Simulation summary

* Pb2CoCdO4 (P4/mmm): rVV10 (remark: doubtful) heat of formation -0.93 eV per atom
* trigonal Al₃PAs₂ (#156), -3% axial strain along [11-20] at fixed cross-section: DFT (PBE) calculated E_g 1.13 eV
* Pt2AgCu5 (Cmmm), +1.5% biaxial strain in the (010) plane, other dimensions held: DFT (PBE) (remark: doubtful) density of states N(E) averaged over approximately E_F ± 0.2 eV 0.370 states/eV per atom
* orthorhombic SnSiO₄ (#51): DFT (PBEsol) heat of formation -1.80 eV per atom
* SnSb₂Se₂Te₂, two-dimensional (2D) nanosheet: DFT-LDA (remark: doubtful) valence band maximum below the vacuum level 4.79 eV
* tetragonal tin disulfide (#136): MACE-MPA-0 (machine-learned potential) (remark: doubtful: it includes the strain energy of another functional's geometry) heat of formation -0.18 eV per atom; vs experiment: SnS2 (berndtite, P-3m1): formation enthalpy = -40 kcal/mol
* orthorhombic TaWN₂ (#38): DFT (PBEsol) ρ 15.73 g/cm³, average nearest-neighbor distance ⟨d_NN⟩ 2.193 Å, cell parameter a 5.741 Å, b-axis length 2.889 Å, c-axis lattice parameter 15.00 Å, ⟨d⟩ from the W site to its 6 NNs 2.195 Å
* trigonal K₃NaCr₂O₈ (#164), (10-10) plane strained biaxially by -1%: DFT (PBEsol) (remark: doubtful) directionally averaged hole effective mass (harmonic mean) 3.413 m_0
* germanium phosphide, two-dimensional (2D) nanosheet: r2SCAN meta-GGA m_e* 0.26 m_0
* C14 TaMn₂: DFT (PBEsol) ρ 12.71 g/cm³, average nearest-neighbor distance ⟨d_NN⟩ 2.475 Å, cell parameter a 4.747 Å, c-axis lattice parameter 7.791 Å, ⟨d⟩ from the Ta site to its 16 NNs 2.815 Å; vs experiment: a = 4.864, c = 7.943 Å (C14)
* CsBa2Co2F9 (R3m): PBE+U largest on-site spin moment 2.780 μB
* rhombohedral Mg₂Zn₃S₄Se (#160), (0001) plane strained biaxially by +4.5%: mBJ m_e* 0.28 m_0
* tetragonal Na₂La₂Si₃O₁₀ (#139), (001) plane strained biaxially by -2.4%: DFT (PBEsol) calculated lowest direct bandgap 3.514 eV
* orthorhombic FePtNi₂ (#65): LDA (VWN) calculated E_g 0.00 eV
* orthorhombic MnFe₂Pt₄Ni₅ (#47): DFT (PBEsol) density of states N(E) averaged over approximately E_F ± 0.4 eV 0.878 states/eV per atom, spin polarization near the Fermi level -31.30 %, largest on-site spin moment 3.401 μB
* Ag5AuIn2 (C222), -0.8% uniaxial strain along [010]: DFT (PBEsol) σ (uniaxial, tension positive) -0.478 GPa
* In2GaAlN4 (P21): r2SCAN meta-GGA calculated lowest direct bandgap 1.176 eV
* trigonal InGa₃Se₃S (#156): revPBE+D3(BJ) (remark: doubtful: it includes the strain energy of another functional's geometry) heat of formation -0.56 eV per atom
* hexagonal CdZn₂ (#191): r2SCAN meta-GGA (remark: without LO-TO splitting) highest-frequency Γ mode without LO–TO splitting 187 cm-1
* monoclinic PdNi₃Sn₄ (#6): r2SCAN meta-GGA calculated E_g 0.00 eV
* cubic CdTaO₃ (#221): SevenNet-0 (machine-learned potential) heat of formation -2.02 eV per atom
* rhombohedral Sb₂Al₃P₂As₃ (#160): MACE-MPA-0 (machine-learned potential) (remark: without LO-TO splitting) highest-frequency Γ mode without LO–TO splitting 361 cm-1
* cubic Sr₂HfPbO₆ (#225), pressurized to 3 GPa: HSE06@PBE calculated lowest direct bandgap 4.538 eV
* boron phosphide, two-dimensional (2D) nanosheet: DFT (PBEsol) electron affinity χ 4.30 eV